crystal	symmetry	method	average distance between La and its 4 nearest neighbours [Å]	average distance between Y and its 4 nearest neighbours [Å]
La2Y2TeSe3At4	Cm	r2SCAN+D3(BJ)	3.005	2.907
La3YTeSe3At4	Cm	r2SCAN+D3(BJ)	3.012	2.929